First-principles data

Crystal & Case & Method & Remark & ¹⁷O quadrupole coupling constant (C_Q) [MHz] & Electric field gradient asymmetry parameter \\
\hline
amorphous InGaZnO4 of low density (5.53 g/cm³) & O atom (bonded to 1 In and 2 Ga at 1.82 to 2.21 Å), defect-free, quenched sample 7 & r²SCAN & such values missed their lab check; a learned potential made the glass & 5.50 & 0.36 \\